First-principles data

Within DFT-PBE, Y₂AlGaO₆ (space group R3̄, #148) (remark: doubtful: the cell and its end members may not have kept one structure) is found to have an energy of mixing from YAlO3 and YGaO3 in the R-3c structure of 2.396 meV/atom.